First-principles data

When Hg16Cd15ReO16Se16 (P1) is calculated with r²SCAN (remark: the magnetic order is undecided), the maximum on-site magnetic moment is 0.95 μB, the magnetization is 0.02 T, the absolute spin polarisation at the Fermi level is 10 % and the ferromagnetic stabilization energy relative to the lowest competing magnetic order is 0.0 meV per magnetic atom.